Calculated properties

compound; symmetry; system; functional; average DOS within approximately ±0.2 eV of the Fermi level [states/eV per atom]; average Fermi velocity [10⁵ m/s]; ħω_p (directional average) [eV]; (ρλ)_avg over directions [10⁻¹⁶ Ω m²]
LaYAl2; Amm2; on the lattice of LaYGa2; DFT (r2SCAN); 0.763; 2.454; 2.281; 27.87